Q: What does r2SCAN+rVV10 give for the band of the bend of OH bonded to Hf and Si (mixed with the bend of OH bonded to Si; motion of the slab's own bonds; 2 modes per cell) at the reacting site after the step Hf-O-H* + SiH3(NiPr2) → Hf-O-SiH3* + HNiPr2 (earlier: HfCl4 binds at O-H and loses Cl as HCl, then H2O replaces the grafted group's Cl with OH, releasing HCl (three times)) on alpha-cristobalite SiO2 (101) surface carrying 4.9 × 10¹⁴ single silanols/cm² (1.6 nm² supercell) (remark: such values missed their lab check in r2SCAN+rVV10; the product may have lower forms)?
A: The intensity-weighted centroid of the harmonic frequencies is 1006 cm-1.

Task: estimate the r2SCAN+rVV10 result for the reaction Ga-O + HF → Ga-F + H-O of one molecule with one Ga-O bond in InGaZnO4 glass (one bond chosen for a low-lying TS, d(Ga–O) = 1.84 Å, ∠Ga–O–Ga = 114° and 152° from this bond, 4 O on the attacked Ga, 3 Ga on the leaving O) (remark: a learned potential made the glass).
Answer: computed gamma-point energy gap of the simulation cell before exposure to the molecule 1.43 eV

Q: What does scalar-relativistic r2SCAN give for a two-atom system of uncharged Te and Tl in free space (lowest electronic state found, relative to the separated-atom limit) (remark: not checked against measurements)?
A: The pair potential V(r) at r = 0.9 Å is 574.3 eV, the pair potential V(r) at r = 1 Å is 364.4 eV and the pair potential V(r) at r = 1.1 Å is 232.4 eV.

Q: What does r2SCAN ΔSCF on r2SCAN+rVV10 geometries give for a C atom (in C2H6N; bonded to 3 H and N; one of 4 alike) of reacted Sn(NMe2)4 (split into C4H12Cl2N2Sn (with Cl2 from the slab, with no bond to the surface) and 2 × C2H6N (on Si)) on Si(100)-(2×1), with one Cl on each dimer atom (coverage 0.85 per nm²) (remark: its lab check passed, but had no case like this; other products may be lower)?
A: The C 1s BE (vs. E_vac of the adsorbate-free surface, one-point calibration to experiment) is 290.32 eV.

Q: What does r2SCAN with HSE06 band edges give for Mg substituting for Al in ordered Ga0.125Al0.875N in #8 (chemically ordered alloy, 2a site, 4 N neighbors, mean bond length 1.90 Å, elemental reservoirs) (remark: not checked against measurements)?
A: The formation energy for E_F in the middle of the band gap is 1.90 eV and the stable charge state q at midgap E_F is -1 e.

Task: estimate the ωB97X-D3(BJ) result for gaseous Rh(O2CH)⁻ (quartet, anion of: (formato)rhodium) (remark: a ground state's spin is unsure).
Answer: Hirshfeld charge of the rhodium atom -0.33 e, Hirshfeld charge on the formato ligand -0.67 e, net Hirshfeld spin population at the Rh site 2.89 and Hirshfeld spin population on the formato ligand 0.11

Task: estimate the LAK result for V3B2 in #127 (crystal structure from r2SCAN).
Answer: average Fermi velocity 4.73 ×10⁵ m/s

Q: What does r2SCAN give for F migration by the interstitial mechanism in Pd2Si in P-62m (at the highest saddle for diffusion along [001], F next to 1 Si) (remark: rough, from a coarse k-mesh)?
A: The defect relaxation volume is 17.2 Å^3.

Task: estimate the optB88-vdW//rev-vdW-DF2 result for the decomposition of surface-bound AlHCl2 to surface-bound AlCl2 and hydrogen adatom on Ru(0001) (remark: the same calculation in rev-vdW-DF2 missed its lab check).
Answer: E_a from the adsorbed reactant 0.09 eV and transition-state level on the energy profile, with the gas-phase reactant as zero -2.76 eV

Task: estimate the r2SCAN ΔSCF on r2SCAN+rVV10 geometries result for an F atom (in C2F3O2; bonded to C; one of 3 alike) of the adsorbed product of the step OH* + CF3COOH → O2CCF3* + H2O on hydroxylated anatase TiO2(001) slab with 4.7 terminally bound OH per nm² of surface (surface coverage 0.78 nm⁻²) (remark: its lab check passed, but had no case like this; the real surface's full reconstruction is left out; the product may have lower forms).
Answer: F 1s BE (vs. E_vac of the adsorbate-free surface, one-point calibration to experiment) 693.37 eV

Task: estimate the PBEsol ΔSCF on r2SCAN+rVV10 geometries result for a C atom (in C2H3O; bonded to 3 H and C) of reacted acetic acid (split into C2H3O (on N and Si) and OH (on Si)) on pristine (0001) facet of β-phase Si3N4 (surface coverage 0.67 nm⁻²) (remark: not checked against measurements; the surface is metastable, as it has a lower form; other products may be lower).
Answer: C 1s XPS chemical shift referenced to the C atom bonded to C and 3 H in the free AcOH molecule -0.39 eV

Q: What does r2SCAN on HSE06 geometries give for Y substituting for Si in 4H-silicon carbide (4H polytype, charge 0, spin 1/2, on the quasi-cubic site of Si, about Cs symmetry, nucleus: C with 3 Si at 1.81 to 1.83 Å and 1 Y at 2.20 Å, 3.77 Å from the atom with the most spin, mean of 2 alike)?
A: The Voronoi spin population of the atom is 0.048 electrons.